{"compound": "CsKGa2S4", "space_group": "I422", "method": "GGA-PBEsol", "polycrystalline longitudinal sound velocity [km/s]": 3.660, "transverse elastic wave velocity in the polycrystal [km/s]": 2.054, "Debye temperature derived from elastic moduli [K]": 232.7}
{"compound": "monoclinic Na2Li2Zn2Se3S", "space_group": "Cm, no. 8", "method": "HSE", "polycrystalline longitudinal sound velocity [km/s]": 4.123, "transverse elastic wave velocity in the polycrystal [km/s]": 2.335, "Debye temperature derived from elastic moduli [K]": 282.6}
{"compound": "orthorhombic Ti3Co2IrAl6", "space_group": "Cmmm, no. 65", "method": "HSE", "polycrystalline longitudinal sound velocity [km/s]": 6.877, "transverse elastic wave velocity in the polycrystal [km/s]": 4.072, "Debye temperature derived from elastic moduli [K]": 557.2}
{"compound": "orthorhombic Ga2B3P5", "space_group": "Imm2, no. 44", "method": "r²SCAN", "polycrystalline longitudinal sound velocity [km/s]": 8.465, "transverse elastic wave velocity in the polycrystal [km/s]": 5.323, "Debye temperature derived from elastic moduli [K]": 712.4}
{"compound": "orthorhombic Sr2Ru4SiGe3", "space_group": "Amm2, no. 38", "method": "GGA-PBEsol", "remark": "doubtful: it relaxed to a cell whose proportions differ from the given one's by over 8%", "polycrystalline longitudinal sound velocity [km/s]": 4.784, "transverse elastic wave velocity in the polycrystal [km/s]": 2.819, "Debye temperature derived from elastic moduli [K]": 351.7}
{"compound": "cubic LaAgCu4", "space_group": "F-43m, no. 216", "method": "PET-OMat-S (machine-learned potential)", "polycrystalline longitudinal sound velocity [km/s]": 3.735, "transverse elastic wave velocity in the polycrystal [km/s]": 1.651, "Debye temperature derived from elastic moduli [K]": 219.1}
{"compound": "cubic KBaYWO6", "space_group": "F-43m, no. 216", "method": "PET-OMAD-S (machine-learned potential)", "polycrystalline longitudinal sound velocity [km/s]": 6.210, "transverse elastic wave velocity in the polycrystal [km/s]": 3.494, "Debye temperature derived from elastic moduli [K]": 476.2}
{"compound": "tetragonal Ge2Nb4GaSiSb4", "space_group": "I-42m, no. 121", "method": "GGA-PBEsol", "polycrystalline longitudinal sound velocity [km/s]": 5.782, "transverse elastic wave velocity in the polycrystal [km/s]": 3.512, "Debye temperature derived from elastic moduli [K]": 437.2}